Mg2Zn2SeTe3 in No. 8 was studied in MACE-MPA-0 (machine-learned potential), where its lowest optical phonon at the zone centre (negative if imaginary) equals 41.21 cm⁻¹.